formula, space group, system, theory, remark, result
tetragonal K5(CN2)2Br, I4/mmm, -, r2SCAN+rVV10, -, energy gain upon hole self-trapping 0.41 eV; single-particle level of the hole polaron measured from the VBM 1.12 eV
hexagonal AlSF, P-6m2, -, r2SCAN, -, high-frequency dielectric constant ε_∞ (r2SCAN) 3.38
Cu3ZnInSnO6, P-6c2, -, HSE06, -, ΔH_f -1.20 eV/atom
tetragonal intermetallic Th2Co2In, P4/mbm, -, r2SCAN, -, volume 20.8 A^3/atom
tetragonal silver copper indium selenide AgCuIn2Se4, I-4, neutral vacant silver site (Va_Ag), r2SCAN, -, total magnetic moment difference (cell with one vacancy minus perfect cell) 0.00 Bohr magnetons
tetragonal NaLiCa2Lu2Si2O8F4, I41/acd, -, HSE06, -, "position of the strongest Raman peak above 50 cm⁻¹ (HSE06) 867 cm-1; HSE06 differential Raman cross section per unit volume of the most intense peak above 50 cm⁻¹ 10.2 10⁻⁹ per cm and steradian; total Raman scattering efficiency above 50 cm⁻¹ (HSE06, LO modes excluded) 56.5 10⁻⁹ per cm and steradian; area of the most intense Raman band as a percentage of the total spectral area (HSE06) 18 %; highest Γ-point phonon frequency without LO–TO splitting (HSE06) 994 cm-1"
TiV4Ag, P4/nmm, -, r2SCAN, -, magnetization M 0.00 μB per atom
chalcopyrite MgSnP2, -, -, r2SCANh, -, ΔH_f -0.42 eV/atom
tetragonal BeZnSi2As4, I-4, -, r2SCAN, -, high-frequency dielectric constant ε_∞ (r2SCAN) 10.30
CsLiPt8Cd2In13, P4/nmm, -, r2SCAN, -, ρ_calc 10.22 g cm⁻³; E_compound − E_competing phases 22 meV per atom; atomisation energy per atom 3.78 eV/atom; electronic density of states at the Fermi level N(E_F) 0.33 per eV per atom
tetragonal SrLaAlVO6, I-4m2, -, r2SCAN+U, -, ρ_calc 5.95 g cm⁻³
orthorhombic MgAlSbTe, Pmn21, -, r2SCAN+rVV10, or more, maximum eigenvalue of the hole effective-mass tensor 50 mₑ